r²SCAN run on U3Hf6P10 (P1) finished: calculated density = 9.07 g/cm3, E_coh = 5.98 eV/atom, N(EF) = 0.408 per eV per atom